Calculated properties

| Crystal | Symmetry | System | Functional | Remark | Result | observed |
|---|---|---|---|---|---|---|
| Mg16Sn8Ge8BiP31 | P1 | - | r²SCANh | - | net spin moment 0.00 μ_B/atom | - |
| monoclinic YMnTeO6 | C2/c | - | r²SCAN+U | - | maximum local magnetic moment 3.36 Bohr magnetons; saturation magnetic polarisation J_s 0.00 T; energy of the lowest non-ferromagnetic order relative to the ferromagnetic state -1 meV per magnetic atom | - |
| N-phase NaNbO3 | - | - | r²SCAN for the defects, against the other code's G0W0 band edges | - | p-type doping limit above the G0W0 VBM 1.86 eV; n-type doping limit below the G0W0 CBM -0.01 eV | - |
| Hf3Zr2N4 | C2/m | - | r2SCAN | - | surface energy γ of the lowest-energy face in its most stable termination at the nitrogen-rich limit 1.63 J m⁻² | - |
| trigonal La3Ga5SnO14 | P321 | ion: Bi3+ | r²SCAN with spin-orbit coupling, ΔSCF | - | ΔE_Stokes(Bi³⁺) 0.83 eV | - |
| monoclinic BiBO3 | P2_1/c | - | r2SCAN | - | Fröhlich polaron coupling constant α_h of valence-band holes 3.19; E_b of the large hole polaron 181.2 meV; large-polaron mass m_pol (holes) 2.442 m_0; high-frequency dielectric constant ε_∞ used in the polaron model 4.20; total (electronic + ionic) dielectric constant used for polaron modeling 17.2; ⟨ħω_LO⟩ 54 meV | - |
| tetragonal Ti2ZnAl | P4/mmm | - | r2SCAN | the magnetic order is undecided | net spin moment 0.49 μ_B/atom | - |
| Cu3PSe2S2 | Pmn21 | Bi on Se's site | the study of a defect (r²SCAN, against HSE06's band edges) | - | defect formation energy at mid-gap under the most favorable growth conditions 2.29 eV | - |
| V5Se2 | I4/mmm | - | r²SCAN+rVV10 | - | barrier height for layer gliding 5.65 meV/Å^2; energy barrier for interlayer sliding at the more resistant gap if two exist 5.65 meV/Å^2 | - |
| (10-10)-oriented hexagonal ScZrSn surface | P6_3/mmc | - | r2SCAN | - | surface energy per unit area 1.39 J m⁻² | - |
| tetragonal Bi2MgO6 | P4_2/mnm | - | HSE06 | - | theoretical minimum direct energy gap 1.09 eV | optical gap 1.8 eV (diffuse reflectance) |
| (20-1)-oriented monoclinic LaY3S6 surface | P2_1/m | - | r2SCAN | - | surface energy per unit area 0.68 J m⁻² | - |
| orthorhombic NaCa2Cl5 | Cmcm | - | HSE06 | - | theoretical minimum direct energy gap 6.63 eV | - |
| tetragonal LiSrAgSiS4 | I-4 | - | G₀W₀@r²SCAN (with r²SCAN's spin-orbit coupling added) | - | theoretical smallest direct gap from G0W0 with spin-orbit coupling 3.56 eV; theoretical direct QP gap minus fundamental QP gap (G_0W_0, SOC included) 0.00 eV | - |
| ScInTe3 | Cmc21 | - | G₀W₀@r²SCAN | - | theoretical E_g (G0W0) 1.34 eV | - |
| rhombohedral RhPt | R-3m | - | r2SCAN | - | crystal density 17.04 g/cm³; energy relative to competing phases 26 meV/atom; atomisation energy per atom 5.54 eV/atom; electronic density of states at the Fermi level N(E_F) 1.64 per eV per atom | - |
| layered perovskite Ca3Ti2O7 | - | gap: HSE06, wavelength: 589, thickness: 500 | r²SCAN with independent particles and HSE06's gap, at long wavelengths | - | n(0) (IPA) 2.10; Δn(ω→0) in the IPA 0.034 | refractive index 2.16 (at 589 nm, least principal value) |
| orthorhombic Sr4Mn3O10 | Cmce | - | r²SCAN+U | - | elongation ratio of the Wulff shape 1.02; Wulff shape flatness 1.051; surface area fraction of the dominant form on the equilibrium crystal shape 31 %; Wulff-shape surface energy Σγ_hkl A_hkl/ΣA_hkl 1.00 J m⁻²; formation energy at a particle size of 5 nm -2.524 eV/atom; Wadell sphericity of the Wulff polyhedron 0.91 | - |
| MgAl2SiN4 | Pmn21 | - | the study of doping limits (r²SCAN, against HSE06's band edges) | - | VBM-referenced Fermi energy at the hole-doping limit 1.76 eV; n-type pinning energy below the CBM 1.19 eV; minimum of the electron and hole doping limits 1.19 eV | - |
| tetragonal MgCo4B4 | P4_2/nmc | - | r2SCAN | - | shear elastic modulus 101 GPa; Young's modulus 266 GPa | - |
| ZrTaN3 | Pnma | - | G0W0 with spin-orbit coupling | - | theoretical E_gap 0.42 eV | - |
| K2NiF4-type Sr2TiO4 | - | Ti-site La | the study of a defect (r²SCAN, against HSE06's band edges) | - | defect formation energy at mid-gap under the most favorable growth conditions 3.86 eV; defect formation energy at mid-gap on the lowest-energy site under the most favorable growth conditions 3.86 eV | - |
| monoclinic Fe3Ni8 | C2/m | - | r²SCAN, from the Fermi surface | - | average unscreened plasma frequency 5.76 eV | - |
| tetragonal Rb4OI2 | I4/mmm | - | r²SCAN+rVV10 | - | incompressibility 16 GPa | - |
| PdPt2Bi2 | R-3m | - | RPBE | - | RPBE ΔE_ads(*H) -0.17 eV; RPBE ΔE_ads(*S) -0.541 eV; ΔE_H* − ΔE_S* (RPBE) 0.37 eV | - |
| orthorhombic ZrSbSe | Immm | - | r2SCAN | - | crystal density 6.85 g/cm³; energy relative to competing phases 31 meV/atom; atomisation energy per atom 4.66 eV/atom; electronic density of states at the Fermi level N(E_F) 0.17 per eV per atom | - |
| monoclinic Al2Si2O7 | C2/c | neutral O vacancy | r²SCAN with the RPA's correction | - | RPA-corrected oxygen vacancy formation energy 5.97 eV | - |
| tetragonal BeGa2S4 | I-42m | - | r2SCAN | - | net spin moment 0.00 μ_B/atom | - |
| monoclinic ScNiGa | C2/m | - | r2SCAN | - | formation enthalpy -0.63 eV/atom | - |
| trigonal NiGeTeO6 | P312 | - | HSE06 | - | maximum local magnetic moment 1.77 Bohr magnetons; saturation magnetic polarisation J_s 0.00 T; energy of the lowest non-ferromagnetic order relative to the ferromagnetic state -5 meV per magnetic atom | - |
| hexagonal Ti5CuSb3 | P6_3/mcm | - | r2SCAN | - | crystal density 7.05 g/cm³; energy relative to competing phases -33 meV/atom; atomisation energy per atom 4.43 eV/atom; electronic density of states at the Fermi level N(E_F) 0.53 per eV per atom | - |
| tetragonal Ta8Sn | I4/mmm | - | r2SCAN | - | atomic volume 18.4 Å3/atom | - |